Crystal, Symmetry, System, Functional, Remark, E_surf [J/m2]
Cu2Sb3(10-11) surface, R-3c, 14.0-Å-thick slab, MACE-MPA-0 (machine-learned potential), -, 0.4
WIr(110) surface, P4/mmm, 7.8-Å-thick slab, WC, doubtful: it includes the strain energy of another functional's geometry, 3.9
SrPt2Zn4(100) surface, P4_2/mnm, 11.5-Å-thick slab, SevenNet-l3i5 (machine-learned potential), -, 1.1
MnFe3(100) surface, I4/mmm, 6.9-Å-thick slab, DFT-r2SCAN, doubtful: it includes the strain energy of another functional's geometry, 1.6
Pd2Bi(10-10) surface, P-62m, 20.0-Å-thick slab, DFT-PBEsol, -, 1.0
Co2AgAl4(11-20) surface, R3m, 7.0-Å-thick slab, DFT-PBEsol, -, 1.5
La3GaSi, P21/m, "(010) surface, 4.9 Å film", DFT-HSE06, doubtful: it includes the strain energy of another functional's geometry, 0.8
Pt5In(010) surface, Cmmm, 17.9-Å-thick slab, optB88-vdW, doubtful: it includes the strain energy of another functional's geometry, 2.1
SrHN(010) surface, Cmcm, 12.6-Å-thick slab, SCAN, doubtful: it includes the strain energy of another functional's geometry, 0.7
PtCu5, P2/m, "(001) surface, 6.2 Å film", DFT-r2SCAN, -, 1.7
AgCuGa4(101) surface, P4/mmm, 6.8-Å-thick slab, DFT-HSE06, doubtful: it includes the strain energy of another functional's geometry, 0.8
Y4IrAg3(110) surface, P4/mmm, 9.9-Å-thick slab, DFT-HSE06, doubtful: it includes the strain energy of another functional's geometry, 1.0
AuAgCu2, Pmmm, "(110) surface, 4.4 Å film", DFT-HSE06, doubtful: it includes the strain energy of another functional's geometry, 1.0
Ti2IrGe2(100) surface, P4/mnc, 9.6-Å-thick slab, DFT-HSE06, doubtful: it includes the strain energy of another functional's geometry, 1.6
Sc4ZrNi5(101) surface, P4/mmm, 9.2-Å-thick slab, DFT-r2SCAN, -, 1.9
Mn3Ga4(0001) surface, R-3m, 19.5-Å-thick slab, HISS, doubtful: it includes the strain energy of another functional's geometry, 1.1
WPtAu(100) surface, P4/nmm, 6.9-Å-thick slab, EAM (force field), -, 2.1
CoGe, Pnma, "(001) surface, 9.1 Å film", r2SCAN+rVV10, -, 2.3
MgHgTe2(11-20) surface, P3m1, 9.2-Å-thick slab, DFT-r2SCAN, -, 0.2
PdAg2(001) surface, Pnma, 4.5-Å-thick slab, DFT-HSE06, doubtful: it includes the strain energy of another functional's geometry, 1.0
InBiO2, R-3m, "(10-10) surface, 8.7 Å film", DFT-PBEsol, -, 0.8
PdBiAs(001) surface, P2_13, 6.3-Å-thick slab, PET-MAD-S 1.6 (machine-learned potential), -, 0.6
HgAsP(11-20) surface, P3m1, 10.5-Å-thick slab, mBEEF, doubtful: it includes the strain energy of another functional's geometry, 0.4
NbCu2(11-20) surface, P6/mmm, 8.5-Å-thick slab, HSE12s+SOC, doubtful: it includes the strain energy of another functional's geometry, 2.2